Computed values

When Al4PAsSb2 [P3m1, No. 156] is calculated with PBEsol, the lowest optical phonon at the zone centre (negative if imaginary) is 38.98 cm⁻¹.
When WMo2Si6 [C222] (+1% uniaxial strain along [100]) is calculated with PBEsol, the lowest optical phonon at the zone centre (negative if imaginary) is 169.8 cm⁻¹.
When SnIn6 [C2/m, No. 12] is calculated with MACE-MPA-0 (machine-learned potential) (remark: doubtful: it relaxed to a cell whose proportions differ from the given one's by over 8%), the lowest optical phonon at the zone centre (negative if imaginary) is 12.77 cm⁻¹.
We ran GFN1-xTB (tight binding) on Al2Ga3InP6 [Cm, No. 8] and found that its lowest optical phonon at the zone centre (negative if imaginary) is 49.97 cm⁻¹.